Hf(OtBu)4 adsorbed on TiN(111), with a full layer of NH in the places of the next N (coverage 0.68 per nm², intact) was studied in r²SCAN+rVV10 (remark: an idealized termination), where its min. nonbonded d(H···H), adsorbate-surface equals 2.02 angstrom and its largest change in Hf-O bond length on adsorption equals 0.013 angstrom.
HfCp(NMe2)3 adsorbed on 4H-SiC(0001), with one H on each top Si atom (coverage 1.02 per nm², intact) was studied in r²SCAN+rVV10, where its min. nonbonded d(H···H), adsorbate-surface equals 2.25 angstrom, its largest change in Hf-C bond length on adsorption equals -0.049 angstrom and its largest change in Hf-N bond length on adsorption equals 0.021 angstrom.